DFT results

crystal; space group; case; theory; remark; defect formation energy [eV]
ScMn2Al5; I4/mmm; neutral Sc vacancy, 32-atom cell, from the pure elements; MS-B86bl; doubtful: it includes the strain energy of another functional's geometry; 2.58
K2ZrTaO6; Fm-3m; neutral N interstitial, 30-atom cell, from the pure elements; PBEsol; -; 0.38
CoRuP2; No. 11; neutral P-on-Co antisite, 32-atom cell, chemical potentials of the pure elements; SOGGA; doubtful: it includes the strain energy of another functional's geometry; 2.59
Mo2SSe3; No. 25; neutral S vacancy, 48-atom cell, chemical potentials of the pure elements; PET-OMat-S (machine-learned potential); doubtful: it includes the strain energy of another functional's geometry; 2.96
ZrTiGe2O8; No. 8; neutral O vacancy (site 8 of 8), 36-atom cell, chemical potentials of the pure elements; PBEsol; -; 5.36
Sr2Cu4GaSn3; No. 115; neutral interstitial Xe, 30-atom cell, chemical potentials of the pure elements; MS-B86bl; doubtful: it includes the strain energy of another functional's geometry; 5.83
Ti5Cu3Al2; No. 156; neutral Al-on-Ti antisite (site 2 of 5), 40-atom cell, chemical potentials of the pure elements; MACE-MPA-0 (machine-learned potential); -; -1.14
Ta2RuNiSi2; R3m; neutral Ta vacancy (next to 1 Ni and 3 Ru), 24-atom cell, from the pure elements; optB88-vdW; doubtful: it includes the strain energy of another functional's geometry; 2.53
Ge11Si5; P3m1; neutral Ge vacancy (site 7 of 11), 48-atom cell, Si-rich; r2SCAN; -; 2.77
SrAlVO5; C2/c; neutral V-on-Sr antisite, 32-atom cell, from the pure elements; r2SCAN+D3(BJ); -; 3.72
Ti2FeRh5B2; No. 127; neutral Ti vacancy, 40-atom cell, chemical potentials of the pure elements; r2SCAN; -; 2.73
Cd4HgZnTe6; No. 146; neutral interstitial Te, 24-atom cell, chemical potentials of the pure elements; PET-OMAD-S (machine-learned potential); -; 1.54